First-principles data

Crystal; Symmetry; Case; Method; Result
Fe₆CoGe; R3m; -; r2SCAN; "D_calc 8.26 g cm⁻³; signed distance to the hull of all other phases (positive above) 25 meV atom⁻¹; cohesive energy per atom 4.65 eV per atom; density of states at the Fermi energy 0.57 per eV per atom"
Cr₁₅Ta₁₆O₈₄(SeO₄); R3m; -; r2SCAN+rVV10; "D_calc 5.09 g cm⁻³; signed distance to the hull of all other phases (positive above) 3 meV atom⁻¹; cohesive energy per atom 6.03 eV per atom"
Cu2ZnSiSe3S; Cm; -; r2SCAN; "D_calc 5.02 g cm⁻³; signed distance to the hull of all other phases (positive above) 10 meV atom⁻¹; cohesive energy per atom 3.59 eV per atom"
Sc₂Ru; I4/mmm; -; r2SCAN; "D_calc 5.33 g cm⁻³; signed distance to the hull of all other phases (positive above) -15 meV atom⁻¹; cohesive energy per atom 5.29 eV per atom; density of states at the Fermi energy 0.12 per eV per atom"
Fe₅CoGa₂; Pbam; -; r2SCAN; "D_calc 8.21 g cm⁻³; signed distance to the hull of all other phases (positive above) 24 meV atom⁻¹; cohesive energy per atom 4.35 eV per atom; density of states at the Fermi energy 0.37 per eV per atom"
ScGe; Fm-3m; no spin; r2SCAN; "D_calc 4.65 g cm⁻³; cohesive energy per atom 4.56 eV per atom; density of states at the Fermi energy 0.809 per eV per atom"
Nb₄N₅; I4/m; -; r2SCAN; "D_calc 7.24 g cm⁻³; signed distance to the hull of all other phases (positive above) 25 meV atom⁻¹; cohesive energy per atom 6.74 eV per atom; density of states at the Fermi energy 0.20 per eV per atom"
Rb₂HgSnTe₄; I4̄2m; -; r2SCAN+rVV10; "D_calc 5.77 g cm⁻³; signed distance to the hull of all other phases (positive above) -28 meV atom⁻¹; cohesive energy per atom 2.67 eV per atom"